1. Q³ α-cristobalite SiO₂(101) surface (4.9 SiOH nm⁻²), band of the torsion of OH bonded to Si (one mode per cell) at the reacting site after the step O-HfCl(OH)2* + H2O → O-Hf(OH)3* + HCl (earlier: HfCl4 binds at O-H and loses Cl as HCl, then H2O replaces the grafted group's Cl with OH, releasing HCl (twice)), cell area 1.6 nm²: PBEsol (remark: such values missed their lab check in r2SCAN+rVV10; the product may have lower forms) harmonic normal-mode frequency 870 1/cm
2. 4H-carborundum [P6₃mc], magnesium at the silicon position (MgSi), 4H polytype, charge +1, C3v symmetry, local vibrational mode: the highest of 3, mostly of atoms other than the defect's Mg, 2-fold degenerate, in a phonon gap: r2SCAN (remark: its lab check passed, but had no case like this) mode frequency (harmonic) 662 1/cm, harmonic frequency from the reduced set of displacements used to compare functionals 665 1/cm, vibrational frequency in the harmonic approximation with magnesium-26 rather than magnesium-24 in the defect center 660 1/cm